formula & case & method & result \\
\hline
manganese–technetium neutral-atom pair in isolation & lowest electronic state found & scalar-relativistic r2SCAN & energy of the next electron configuration found above the lowest (0.5 Å apart) 0.28 eV; energy of the next electron configuration found above the lowest (0.6 Å apart) 0.29 eV; energy of the next electron configuration found above the lowest (0.7 Å apart) 0.18 eV; energy of the next electron configuration found above the lowest (0.8 Å apart) 0.46 eV; energy of the next electron configuration found above the lowest (0.9 Å apart) 0.20 eV; energy of the next electron configuration found above the lowest (1.2 Å apart) 0.28 eV \\
magnesium–cesium neutral-atom pair in isolation & lowest electronic state found & scalar-relativistic r2SCAN & energy of the next electron configuration found above the lowest (1.2 Å apart) 0.20 eV; energy of the next electron configuration found above the lowest (1.3 Å apart) 0.40 eV; energy of the next electron configuration found above the lowest (1.4 Å apart) 0.46 eV; energy of the next electron configuration found above the lowest (1.5 Å apart) 0.45 eV; energy of the next electron configuration found above the lowest (1.6 Å apart) 0.42 eV; energy of the next electron configuration found above the lowest (1.8 Å apart) 0.37 eV \\
an isolated pair of neutral Cl and Cs atoms & lowest electronic state found & scalar-relativistic r2SCAN & energy of the next electron configuration found above the lowest (0.35 Å apart) 0.88 eV; energy of the next electron configuration found above the lowest (0.45 Å apart) 0.40 eV; energy of the next electron configuration found above the lowest (0.5 Å apart) 0.72 eV; energy of the next electron configuration found above the lowest (0.8 Å apart) 0.22 eV; energy of the next electron configuration found above the lowest (0.9 Å apart) 0.77 eV; energy of the next electron configuration found above the lowest (1 Å apart) 0.66 eV \\
fluorine–lead neutral-atom pair in isolation & lowest electronic state found & scalar-relativistic r2SCAN & energy of the next electron configuration found above the lowest (0.25 Å apart) 0.59 eV; energy of the next electron configuration found above the lowest (0.3 Å apart) 0.39 eV; energy of the next electron configuration found above the lowest (0.35 Å apart) 0.87 eV; energy of the next electron configuration found above the lowest (0.6 Å apart) 0.07 eV; energy of the next electron configuration found above the lowest (0.7 Å apart) 0.56 eV; energy of the next electron configuration found above the lowest (0.8 Å apart) 0.68 eV \\